Simulation summary

a regular Si-Si bond with added H and NH2 near the interface of SiO2 on Si(001) (model 2), 1.9 Å into the Si from interface 1 by HSE (remark: one site in one model; shallow levels aren't counted; a lower structure may be missing) -> q for all E$_{F}$ within the Si band gap 0.00 e